DFT results

Crystal, Space group, Case, Functional, Strain energy Es [meV/atom], avg. in-plane stress (+ = tension) [GPa]
tetragonal Co₃Cu₃Cd₂N₂, "P4̄m2, #115", under biaxial strain of +0.8% in the (001) plane, PET-OMat-S (machine-learned potential), 1.099, 1.827